Computed values

We ran PBEsol on a neutral Ni vacancy in Hf3Ni4Si4 [Immm] (33-atom cell) and found that its DOS within ~0.4 eV of E_F is 0.402 states/eV per atom.